DFT results

1. SnGe3F8 (space group C2): r2SCAN+rVV10 hole conductivity effective mass (directional harmonic mean) 1.960 m_0, E_mix (ref. SnF2 and GeF2, both P41212) -8.191 meV per atom
2. Ni2CdO4 (space group I4_1/a): PBEsol net spin moment 0.28 μB per atom